Simulation summary

At the PET-OMAD-S (machine-learned potential) level, Ga2Se3 (I41md) (-1.2% biaxial strain in the (001) plane) shows an energy relative to the unstrained structure of 1.710 meV/atom and an average of the two in-plane principal stresses (tension taken as positive) of -0.839 GPa.
According to r²SCAN+D3(BJ)-ATM, Hf₃Ge₃N₈ (R3̄m) (biaxial ε∥ = +3%, (112̄0) plane) has an energy relative to the unstrained structure of 25.75 meV/atom and an average of the two in-plane principal stresses (tension taken as positive) of 11.55 GPa.
At the rigid-ion Morse (force field) level, rutile tin(IV) oxide (P4₂/mnm) (+2.4% [100] uniaxial strain, lateral dimensions fixed) shows an energy relative to the unstrained structure of 6.349 meV/atom and a σ (uniaxial, tension positive) of 6.940 GPa.
According to PBEsol, Sn₇Se₅Te₂ (R3̄m) (+4.5% [112̄0]/[0001] shear strain) has an energy relative to the unstrained structure of 8.762 meV/atom and a shearing stress (τ) of 2.256 GPa.